DFT results

According to HSE06 ΔSCF, an added F atom (bonded to 2 Hf at 2.08 to 2.10 Å with an angle of 153°; 0.9 Å into the monoclinic HfO2 from the interface) at an O vacancy with added 2 F (charge 0; 0.1 Å into the amorphous SiO2 from the interface) in a stack of m-HfO₂(001)/a-SiO₂ heterostructure (remark: atoms' shifts narrowly missed their lab check; one small model of the interface; atoms move off their sites) has a core-level F 1s binding energy (from the valence band maximum of monoclinic HfO2, calibrated to one measured line) of 682.35 eV. According to r2SCAN ΔSCF on r2SCAN+rVV10 geometries, an F atom (bonded to 2 Zn of the surface) of the adsorbed product of the step WF5* → WF4* + F* (earlier: WF6 dissociates at its bond to F) on bare wurtzite ZnO(101̄0) surface (coverage 0.75 per nm²) (remark: its lab check passed, but had no case like this; the product may have lower forms) has a F 1s BE (vs. E_vac of the adsorbate-free surface, one-point calibration to experiment) of 688.91 eV.